Simulation summary

According to DFT-PBEsol, a sheet of InBiSb2Te6 has a mean distance to the nearest neighbour of 2.980 Å, a height between the outermost atoms of 7.322 Å, a lattice constant a of 4.269 Å, a lattice constant b of 7.372 Å, a mean distance from Bi to its 6 nearest neighbours of 3.109 Å and a mean distance from In to its 6 nearest neighbours of 3.008 Å.
At the DFT-PBEsol level, the (100) surface of monoclinic PdNi [C2/m] (d$_{slab}$ = 8.5 Å) shows a mean distance to the nearest neighbour of 2.500 Å, a distance between the film's outermost nuclei of 6.528 Å and a shortest distance between two atoms of 2.435 Å.
According to DFT-PBEsol, the (110) surface of tetragonal SnGeSeTe [P4mm] (d$_{slab}$ = 5.9 Å) has a mean distance to the nearest neighbour of 2.645 Å, a distance between the film's outermost nuclei of 3.060 Å and a shortest distance between two atoms of 2.584 Å.
At the DFT-PBE level, the (110) surface of rock-salt ZrN (d$_{slab}$ = 9.8 Å) shows a mean distance to the nearest neighbour of 2.217 Å, a distance between the film's outermost nuclei of 7.952 Å and a shortest distance between two atoms of 2.177 Å.
At the rev-vdW-DF2 level, a sheet of FeCl2 [R-3m] (3 layers) shows a mean distance to the nearest neighbour of 2.449 Å, a height between the outermost atoms of 14.62 Å and a mean spacing of the layers of 5.900 Å.
According to PBE+D3(BJ), a 2D sheet of rhombohedral TlGaSeTe [R3m] (2 monolayers) has a mean distance to the nearest neighbour of 2.657 Å, a height between the outermost atoms of 13.63 Å and a mean spacing of the layers of 8.337 Å.
According to DFT-PBE, the (11-20) surface of trigonal CdMgTe$_2$ [P3m1] (d$_{slab}$ = 7.0 Å) has a mean distance to the nearest neighbour of 2.782 Å, a distance between the film's outermost nuclei of 5.058 Å and a shortest distance between two atoms of 2.743 Å.
According to DFT-PBEsol, the (10-10) surface of WZ GaAs (d$_{slab}$ = 3.5 Å) has a mean distance to the nearest neighbour of 2.424 Å, a distance between the film's outermost nuclei of 1.838 Å and a shortest distance between two atoms of 2.424 Å.
According to DFT-PBE, the (11-20) surface of trigonal CdHgBeTe$_3$ [P3m1] (d$_{slab}$ = 8.9 Å) has a mean distance to the nearest neighbour of 2.622 Å, a distance between the film's outermost nuclei of 7.594 Å and a shortest distance between two atoms of 2.400 Å.
According to DFT-PBEsol, the (001) surface of wilkmanite (Ni$_3$Se$_4$) (d$_{slab}$ = 10.5 Å) has a mean distance to the nearest neighbour of 2.305 Å, a distance between the film's outermost nuclei of 9.801 Å and a shortest distance between two atoms of 2.246 Å.
At the DFT-PBEsol level, the (001) surface of CrSb2 [Pnnm] (6.3 Å film) (remark: not the ground state) shows a mean distance to the nearest neighbour of 2.624 Å, a distance between the film's outermost nuclei of 5.073 Å and a shortest distance between two atoms of 2.615 Å.
At the DFT-PBEsol level, the (100) surface of monoclinic CoNiSi$_2$ [P2$_1$] (d$_{slab}$ = 13.2 Å) shows a mean distance to the nearest neighbour of 2.261 Å, a distance between the film's outermost nuclei of 12.37 Å and a shortest distance between two atoms of 2.188 Å.